{"compound": "TiTaMnCo", "space_group": "F-43m, #216", "method": "r²SCAN", "magnetic moment per atom [μB per atom]": 0.27}
{"compound": "C15H15BrO3", "space_group": "P2_1, #4", "method": "HSE06", "calculated direct gap Eg^dir [eV]": 4.21, "bandgap calculated with spin–orbit coupling (SOC) [eV]": 4.21}
{"compound": "Na2DyTmTe4", "space_group": "P2/m, #10", "method": "r2SCAN+rVV10", "ΔE(VB1–VB2) [eV]": 0.01}
{"compound": "TiNb2Sn", "space_group": "P4/mmm", "method": "r²SCAN", "ε1 at 633 nm": 1.9, "imaginary relative permittivity (2nk) at 633 nm": 26}